Simulation summary

Q: What does r²SCAN give for V_O with 2 added F near the m-HfO2(001)/a-SiO2 interface (0.2 Å into the monoclinic HfO2 from interface 1) (remark: one site in one model; a metastable level in HSE06; includes a wider rearrangement of the stack; the same calculation in HSE06 missed its lab check)?
A: The defect level (-1/-2) measured from the valence band edge of monoclinic HfO2 is 4.40 eV.